DFT results

Ga2MgTe4 in I-42m
functional: r²SCAN
remark: without LO-TO splitting
maximum zone-center phonon frequency (no LO-TO splitting): 256 cm⁻¹

Bi2TeS2 in P3m1
functional: r²SCAN
remark: without LO-TO splitting
maximum zone-center phonon frequency (no LO-TO splitting): 241 cm⁻¹

zirconium(II) iodide in P63/mmc
functional: HSE06+D3
remark: without LO-TO splitting
maximum zone-center phonon frequency (no LO-TO splitting): 250 cm⁻¹

HgBaO2 in Pnnm
functional: r²SCAN+rVV10
remark: without LO-TO splitting
maximum zone-center phonon frequency (no LO-TO splitting): 588 cm⁻¹

TlNa2As in Fm-3m
functional: r²SCAN
remark: without LO-TO splitting
maximum zone-center phonon frequency (no LO-TO splitting): 174 cm⁻¹

BaGaO4B in P3
functional: r²SCAN
remark: without LO-TO splitting
maximum zone-center phonon frequency (no LO-TO splitting): 1281 cm⁻¹

AlZn3AsTe3 in R3m
functional: r²SCAN+rVV10
remark: without LO-TO splitting
maximum zone-center phonon frequency (no LO-TO splitting): 355 cm⁻¹

YAs2O4Cl in P2/c
functional: r²SCAN+D4
remark: without LO-TO splitting
maximum zone-center phonon frequency (no LO-TO splitting): 820 cm⁻¹